| formula | symmetry | case | method | remark | step-step repulsion coefficient A (in an energy per length of A/w² for terraces of width w) [meV Å] |
|---|---|---|---|---|---|
| Mo | Im3̄m, #229 | surface step with line direction [11̄1] on the (110) plane, single-layer height, without reconstruction | RPBE on rescaled PBEsol geometries | not checked against measurements; not resolved from the numerical error | -123 |